Computed values

Task: estimate the PBE result for A15 V₃Sb (remark: doubtful).
Answer: density of states within about 0.2 eV of the Fermi level 0.595 states/eV per atom